DFT results

r2SCAN meta-GGA predicts that the (101) surface of Ba3Gd2O7 (I4/mmm) (ending in half a plane of Ba over O) has a tensile surface stress averaged over directions of -0.3 N/m.
r2SCAN meta-GGA gives NbSi(111) (Cmcm) (terminated by Si over Nb) a tensile surface stress averaged over directions of 2.3 N/m.
r2SCAN meta-GGA predicts that Sr2ScO3F(001) (P4/nmm) (terminated by F over Sr) has a tensile surface stress averaged over directions of 1.1 N/m.
r2SCAN meta-GGA gives the (103) surface of CaNi2P2 (I4/mmm) (ending in Ni over P) a tensile surface stress averaged over directions of 0.8 N/m.
r2SCAN meta-GGA predicts that Cu2MnTi3S8(10-11) (R-3m) (terminated by a half layer of Ti over Cu) has a tensile surface stress averaged over directions of -0.8 N/m.
r2SCAN+U gives the (010) surface of Fe10O11 (P-1) (ending in half a plane of O over Fe and O) a tensile surface stress averaged over directions of -0.3 N/m.
r2SCAN meta-GGA gives RuAl2(101) (I4/mmm) (terminated by Al over Ru) a tensile surface stress averaged over directions of 2.3 N/m.
r2SCAN+rVV10 predicts that Si2NCl5(011) (P21/c) (terminated by Cl over Cl, Cl, Cl and Si2Cl) has a tensile surface stress averaged over directions of 0.1 N/m.
r2SCAN meta-GGA predicts that CoNiSi4(100) (P4/mmm) (terminated by a half layer of NiSi2 over CoSi2) has a tensile surface stress averaged over directions of 1.7 N/m.
r2SCAN meta-GGA gives UPd2Ga(100) (Pnma) (terminated by U over Ga) a tensile surface stress averaged over directions of 1.2 N/m.
r2SCAN meta-GGA predicts that Cr3Si-type Nb3Al(100) (terminated by a half layer of Nb over Nb2Al) has a tensile surface stress averaged over directions of 1.9 N/m.
r2SCAN meta-GGA gives ScMg2Ag(110) (F-43m) (terminated by ScMg2Ag over ScMg2Ag) a tensile surface stress averaged over directions of 0.8 N/m.
r2SCAN meta-GGA gives the (110) surface of Ti3B2 (P4/mbm) (ending in half a plane of Ti over Ti) a tensile surface stress averaged over directions of 3.1 N/m.
r2SCAN meta-GGA gives Sc6PS5(131) (C2/m) (terminated by Sc6PS5 over Sc6PS5) a tensile surface stress averaged over directions of 2.0 N/m.
r2SCAN meta-GGA predicts that the (001) surface of PrRu2P2 (I4/mmm) (ending in half a plane of Pr over P) has a tensile surface stress averaged over directions of 0.5 N/m.
r2SCAN meta-GGA predicts that the (001) surface of KVP2S7 (C2) (ending in half a plane of K over S) has a tensile surface stress averaged over directions of -0.1 N/m.